Computed values

We ran DFT (r2SCAN) on YFeRh4Ga2 (P4/mmm) and found that its site moments (Y) is -0.05 μB, its site moments (Fe) is 3.39 μB and its site moments (Rh) is 0.34 μB. We ran DFT (r2SCAN) on Ba2RhPt3In4 (P-4m2) and found that its site moments (Rh) is 0.21 μB. When tau-boride U2Co21B6 is calculated with DFT (r2SCAN), the site moments (U) is -0.95 μB and the site moments (B) is -0.07 μB. When Zr6IrSn (Pm-3) is calculated with DFT (r2SCAN), the site moments (Zr) is 0.04 μB. When Ti6SnSb (Pm-3) is calculated with DFT (r2SCAN), the site moments (Ti) is 0.73 μB, the site moments (Sn) is -0.05 μB and the site moments (Sb) is -0.05 μB. We ran DFT (r2SCAN) on CrTi4S8 (R-3m) and found that its site moments (Cr) is 3.25 μB. When Pu2BrCl5 (Pm) is calculated with r2SCAN+U, the site moments (Br) is -0.03 μB. When ZrFeAs (I4/mmm) is calculated with DFT (r2SCAN), the site moments (Zr) is -0.10 μB and the site moments (Fe) is 2.69 μB. We ran r2SCAN+U on Li2FeSi4O10 (P-1) and found that its site moments (Fe) is 3.37 μB. When Rb2NaNpO4 (P2/m) is calculated with DFT (r2SCAN), the site moments (Np) is 1.73 μB. When NiIr4ZnGa2 (P4/mmm) is calculated with DFT (r2SCAN), the site moments (Ni) is 1.15 μB and the site moments (Ir) is 0.24 μB. We ran r2SCAN+U on MgNiPuO6 (C2/c) and found that its site moments (Ni) is 0.97 μB and its site moments (Pu) is -1.11 μB.